First-principles data

*MoO₂Cl₂ → *MoO₂Cl + *Cl on Mo(321) predosed with hydrogen to 10.8 atoms nm⁻², 1.11 nm² cell | rev-vdW-DF2 (remark: this method missed its lab check on clean surfaces' barriers; the layer rearranges into a higher form than its reference, and a lower one may exist) | TS energy vs. gas-phase reactant: -4.51 eV
zinc-blende indium(III) phosphide (F4̄3m, cubic), sulfur-on-phosphorus substitution, charge +1, no free-carrier scattering, 1e20 defects/cm³ | PBEsol (partly with r2SCAN force constants) + T-matrix and Boltzmann transport (remark: the same calculation in r2SCAN missed its lab check on dopants that give free carriers) | avg. phonon-defect scattering rate (ΔM only, f = 0.5 THz): 5.3e-06 ns⁻¹ | avg. phonon-defect scattering rate (ΔM only, f = 1 THz): 0.00012 ns⁻¹ | avg. phonon-defect scattering rate (ΔM only, f = 1.5 THz): 0.0013 ns⁻¹ | avg. phonon-defect scattering rate (ΔM only, f = 2 THz): 0.0042 ns⁻¹ | avg. phonon-defect scattering rate (ΔM only, f = 3 THz): 0.00051 ns⁻¹
clean Ag(111), ordered monolayer of the thiol C18H38S (R-SH → RS* + ½ H2, R = octadecyl) | rev-vdW-DF2 (remark: this kind of calculation missed its lab check; without the metal adatoms that real thiolates bind) | grafting density σ with minimum energy per molecule (σ = 3.97, 4.63 or 5.56): 5.56 molecules/nm²
one extra Mo atom in 7% F fluorosilicate glass (SiOF), charge +3, Fermi level at mid-gap, mean over cells' lowest sites | PBEsol on r2SCAN geometries (remark: not checked against measurements; the glass is a bond-switching model) | solution energy with respect to elemental bulk Mo: 9.10 eV | solution energy with a gas-phase Mo atom as reference: 1.98 eV
amorphous SiO₂ surface with 4.1 F atoms per nm², reaction RuO4 → RuO4* (with its Ru=O added across a bond of the surface's Si, which opens), 1.45 nm² cell, gas at 10 Pa | transition-state theory on ωB97M-V//r2SCAN+rVV10 (remark: r2SCAN+rVV10 missed its lab check on sticking probabilities; a higher saddle may lie on the way; an unconfirmed saddle; its electronic state is in doubt; one patch of a glass that a learned potential made; the slab has a lower form; with estimated vibrations) | Arrhenius activation energy Ea with the adsorbed state as initial state, T = 250 °C: 1.18 eV | log10 of the rate constant from the adsorbed state in s⁻¹ at 250 °C: -0.2 | base-10 logarithm of the per-site forward rate in s⁻¹ at 250 °C, assuming no reverse reaction: -7.3
a-In–Ga–Zn–O with cation ratio In:Ga:Zn = 10:1:1, O atom (bonded to 2 In and 1 Ga; 2.96 Å from the defect) at interstitial H (charge -1; as H on metal; nearest metals In at 1.8 Å, In at 1.8 Å, In at 3.2 Å, In at 3.3 Å and In at 3.5 Å) | LAK on r2SCAN geometries (remark: such values missed their lab check; a learned potential made the glass; usually not the lowest form at this charge; includes a lasting rearrangement of the glass) | C_Q(¹⁷O): 3.87 MHz
HfSiO₄ on (001) silicon, Si atom (bonded to 3 Si at 2.32 to 2.37 Å; 0.0 Å from the defect's centre; 0.7 Å into the Si from the interface) at a Si dangling bond (backed by three Si) (charge 0; spin moment 1 μB; 0.7 Å into the Si from the interface) in a stack | HSE06 (remark: one small model of the interface) | q_Si (IAO, ground state): -0.03 e
a-Al₂SiO₅, reaction Si-O + H2O → Si-OH + H-O of one molecule with one Si-O bond, at one 1.66 Å bond picked as typical, with the attacked Si bonded to 4 O, and the leaving O to 1 Si and 2 Al at angles of 106° and 116° to the bond | PBE0-D3(BJ) on r2SCAN+rVV10 geometries (remark: barely checked against measurements; a learned potential made the glass; other bonds change too; probably about 0.2 eV too low, to judge by coupled cluster on molecules; the search is unsure in glasses with a metal; the highest of 2 saddles; the attacked bond doesn't fully break; a higher saddle may lie on the way) | TS energy (relative to the isolated molecule and bare glass): 1.29 eV
α-gallia, phosphorus-on-gallium substitution, charge +2, no free-carrier scattering, 1e20 defects/cm³ | HSE06 (partly with r2SCAN force constants) + T-matrix and Boltzmann transport (remark: the same calculation in r2SCAN missed its lab check on dopants that give free carriers) | avg. phonon-defect scattering rate (ΔM only, f = 1.5 THz): 0.074 ns⁻¹ | avg. phonon-defect scattering rate (ΔM only, f = 2 THz): 0.24 ns⁻¹ | avg. phonon-defect scattering rate (ΔM only, f = 3 THz): 1.4 ns⁻¹ | avg. phonon-defect scattering rate (ΔM only, f = 4 THz): 7.1 ns⁻¹ | avg. phonon-defect scattering rate (ΔM only, f = 6 THz): 29 ns⁻¹ | avg. phonon-defect scattering rate (ΔM only, f = 8 THz): 38 ns⁻¹
periodic (001) heterostructure of rutile-structured TiO₂ and ZrO₂, 7 and 1 cation planes in turn, stress-free, space group Pmna, the ideal rutile cell's axes a ≤ b | PBEsol (remark: the same calculation in PBEsol on the r2SCAN+rVV10 structure missed its lab check) | optical relative permittivity parallel to a: 6.72 | high-frequency dielectric constant along b: 6.72 | ε∞ along c: 8.04
elementary step *PH → *H + *P on the Ni/Si-terminated (111) surface of NiSi | harmonic transition-state theory on optB88-vdW//rev-vdW-DF2 (remark: the same calculation in rev-vdW-DF2 missed its lab check on barriers) | log10 of the rate constant of the forward reaction in s⁻¹ at 200 °C: 12.0 | log10 of the rate constant of the forward reaction in s⁻¹ at 300 °C: 12.2 | log10 of the rate constant of the forward reaction in s⁻¹ at 400 °C: 12.4 | log10 of the reverse rate constant in s⁻¹ at 300 °C, per site at unit coverages: 4.1
wurtzite AlN (P63mc), B on Al's site next to C on N's site, charge -1, atom: B with 1 C at 1.63 Å and 3 N at 1.69 to 1.74 Å, part of the defect | PBEsol ΔSCF on r2SCAN geometries (remark: such values missed their lab check, which had only other elements) | B 1s core-level binding energy shift relative to substitutional B on the Al site in charge state 0: -1.39 eV
Hf₀.₅Zr₀.₅O₂ with the monoclinic P21/c structure and 6.25% cationic substitution by Si, clamped to the polar phase's (001) plane at -2% biaxial strain, in its own lowest orientation, one quasi-random Hf15Zr15Si2O64 cell | r2SCAN+rVV10 (remark: the monoclinic phase is strongly distorted) | volume per cation: 34.02 Å³ | σ∥ (mean in-plane stress, tensile positive): -4.1 GPa
gaseous Ru(CO)4(PMe3), name: tetracarbonyl(trimethylphosphine)ruthenium | r2SCAN-D4//ωB97X-D3(BJ) (remark: not checked against measurements) | VIE: 7.73 eV | adiabatic ionization energy (AIE): 6.84 eV
C dangling bond (backed by three Si, a C adatom over a second-layer C) near the interface of SiO2 on the polar faces of 4H-SiC, 0.5 Å into the amorphous SiO2 from interface 1, the Si face, (0001), of 4H-SiC against SiO2, total charge 0, reaction: C• + H2 → C-H + H | LC-ωPBE + transition-state theory with a kT/h prefactor (remark: one path at one site in one model; the released atom ends up bonded, not free; the same calculation in HSE06 missed its lab check) | decadic logarithm of the forward rate constant in 1/s, corrected for zero-point energy, at 125 °C: 5.4 | decadic logarithm of the forward rate constant in 1/s, corrected for zero-point energy, at 400 °C: 8.7 | log10(k_rev/s⁻¹) with zero-point energy correction at 125 °C: -23.3 | log10(k_rev/s⁻¹) with zero-point energy correction at 400 °C: -8.3
Hf (P63/mmc), O trapped at a vacancy, O next to 5 Hf | r2SCAN | d_min(O-Hf): 2.18 Å | shortest distance from O to the ideal lattice position of a remaining Hf atom: 2.15 Å | shortest O–V_Hf distance: 2.3 Å
thermal ALD of Al3Sc on Al/Sc-terminated Al3Sc(111) from Sc(Me-amd)3, then Al(CH3)3, then H2, doses: 10 Pa for 2 s then 100 Pa for 10 s then 100 Pa for 10 s, with 5 s purges, Me-amd: N,N'-dimethylacetamidinate | a mean-field microkinetic model on optB88-vdW//rev-vdW-DF2 (worse than guessing on published processes) (remark: this model missed its lab check; the precursor already loosens a ligand as it lands; the model has no sink for the precursor's carbon, so any that stays limits growth; saturation is unsure, as dense layers rebuild the surface; no growth of Al3Sc, with solid ScN favoured; that may be false, as this functional puts deposition too far uphill; not yet steady) | net per-cycle Al growth at 100 °C: 0.0073 atoms/nm² | net per-cycle Sc growth at 100 °C: 0.00 atoms/nm²
ZrO₂:(Sr,Mo) in the polar Pca2₁ phase, on 3.12% and 3.12% of cation sites respectively, stress-free, one quasi-random Zr30SrMoO64 cell | r2SCAN+rVV10 | εr^S (static, mean): 27.2 | εa at fixed strain (static, long axis): 22.6 | ε22(0), electronic plus ionic, at fixed strain: 28.8 | εc at fixed strain (static, polar axis): 30.1
thermal ALD of RuSi on Ru/Si-terminated CsCl-type RuSi(110) from RuCp2, then SiH4, doses: 10 Pa for 2 s then 100 Pa for 10 s, with 5 s purges | a mean-field microkinetic model on RPBE//rev-vdW-DF2 (worse than guessing on published processes) (remark: this model missed its lab check; growth from the precursor alone may be false; the model has no sink for the precursor's carbon, so any that stays limits growth; no growth of RuSi; that may be false, as this functional puts deposition too far uphill) | net per-cycle Ru growth at 100 °C: 0.00 atoms/nm² | net per-cycle Si growth at 100 °C: 0.00 atoms/nm² | net per-cycle Ru growth at 200 °C: 0.00 atoms/nm² | net per-cycle Si growth at 200 °C: 0.00 atoms/nm² | net per-cycle Ru growth at 300 °C: 0.00 atoms/nm² | net per-cycle Si growth at 300 °C: 0.00 atoms/nm²
Ni-decorated Σ3(112)/[11̄0] STGB in fcc-Cu, substituting for Cu, 6.39 solute atoms per nm² | r2SCAN (remark: the solute's site lies off the boundary plane) | closest Ni-Cu approach: 2.39 Å | d_min(Ni-Ni): 2.53 Å | Bader charge qB of the Ni impurity: -0.11 e | GB expansion along the plane normal, referenced to the clean GB: -0.05 Å
GaSb (F-43m), Mg on Ga's site at the coherent twin boundary on (111), a rotation twin, charge -1 | r2SCAN (remark: not checked against measurements) | dopant segregation energy at the site closest to the fault plane, taken from the side of the polar fault with the lower dopant energy, negative values meaning segregation is favored: -0.013 eV
HfZrO4 (Pc), F on O's site next to Si on Hf's site, an ordered alloy, in its lowest form at each charge | HSE06 (remark: its two charges lie on unlike sites or axes; not checked against measurements) | CTL (+1/-1) referenced to the valence band edge, cell volume changed hydrostatically by -1.5%: 5.064 eV | CTL (+1/-1) referenced to the valence band edge, cell volume changed hydrostatically by +1.5%: 5.016 eV | CTL (+1/-1) referenced to the valence band edge, -2% in-plane biaxial strain on (001): 5.158 eV | CTL (+1/-1) referenced to the valence band edge, +2% in-plane biaxial strain on (001): 4.908 eV | ε(+1/-1) − E_VBM under [100] uniaxial stress at -1% strain: 5.026 eV | ε(+1/-1) − E_VBM under [100] uniaxial stress at +1% strain: 5.044 eV
the reaction CH3CH* → CH2CH* + H* on Si-terminated C54-TiSi2(111) | harmonic transition-state theory on r2SCAN+rVV10//rev-vdW-DF2 (remark: the same calculation in rev-vdW-DF2 missed its lab check on barriers) | log10 of the rate constant of the forward reaction in s⁻¹ at 200 °C: 7.5 | log10 of the rate constant of the forward reaction in s⁻¹ at 300 °C: 8.5 | log10 of the rate constant of the forward reaction in s⁻¹ at 400 °C: 9.1 | log10 of the reverse rate constant in s⁻¹ at 300 °C, per site at unit coverages: 7.5
a-In–Ga–Zn–O with cation ratio In:Ga:Zn = 1:3:6, H atom (neighbours Zn at 1.72 Å (which has 3 O), Zn at 1.76 Å (3 O); nearest O at 2.48 and 2.79 Å) at an O vacancy holding two H (charge +1; as two H on metals; the missing O was bonded to 4 Zn; nearest metals Zn at 1.8 Å, Zn at 2.1 Å, Zn at 2.5 Å, Zn at 2.8 Å and Ga at 3.4 Å) | LAK on r2SCAN geometries (remark: a learned potential made the glass; the structure isn't a minimum in HSE06; this form is never the stable one in HSE06) | ¹H isotropic hyperfine parameter a: 294 MHz | A_min(¹H) (hyperfine principal value of smallest magnitude): 293 MHz | intermediate-magnitude principal value of the ¹H hyperfine tensor: 294 MHz | ¹H hyperfine coupling tensor principal component (largest in magnitude): 295 MHz